[PET-OMat-S (machine-learned potential)] Ag2ZnSiS4 in I-42m: bulk modulus = 61 GPa
[HSEsol] NiPtPb2 intermetallic in P-3m1: theoretical band gap = 0.00 eV
[PBEsol] titanium germanide (TiGe3) in I4/mmm, same cell size and shape as TiGa3: mean distance to the nearest neighbour = 2.649 Å, mean distance from the Ge site to its 12 nearest neighbours = 2.794 Å
[PBEsol] yttrium platinum arsenide (YPt5As) in P4/mmm: formation energy = -0.72 eV per atom